DFT results

With hybrid DFT (HSE06), we obtain for a substitutional Te impurity at the Bi site (TeBi) in rhombohedral Bi3In3Se8 (space group R-3m, No. 166) (substitution level 1/6) (remark: doubtful: it includes the strain energy of another functional's geometry) a substitutional energy of 1.50 eV.
With PET-OMat-S (machine-learned potential), we obtain for a substitutional Ta impurity at the Hf site (TaHf) (6-fold site) in tetragonal Hf3Ge2 (space group P4/mbm, No. 127) (substitution level 1/18) a substitutional energy of 0.62 eV.